Calculated properties

ordered In2Se0.5S2.5 (space group Cm) / r2SCAN+D3(BJ) / density ρ: 4.959 g/cm3 / nearest-neighbor distance averaged over all atoms: 2.531 Å / a-axis length: 18.38 Å / b: 3.810 Å / c lattice constant: 6.723 Å / angle between the a and c axes of the conventional cell: 96.36 °
Ta2WTi2C5 (space group P3m1) / r2SCAN / density ρ: 10.62 g/cm3 / nearest-neighbor distance averaged over all atoms: 2.207 Å / a-axis length: 3.008 Å / c lattice constant: 13.99 Å / mean Ti-site bond distance (CN = 6): 2.221 Å
La2Ti2GeO9 (space group C2/m) / HSE06 / density ρ: 5.478 g/cm3 / nearest-neighbor distance averaged over all atoms: 1.893 Å / a-axis length: 17.07 Å / b: 5.807 Å / c lattice constant: 7.735 Å / angle between the a and c axes of the conventional cell: 111.0 °
PdCuSb2 (space group P-3m1) / PBEsol / density ρ: 8.751 g/cm3 / nearest-neighbor distance averaged over all atoms: 2.673 Å / a-axis length: 4.162 Å / c lattice constant: 5.230 Å / mean Pd-site bond distance (CN = 8): 2.702 Å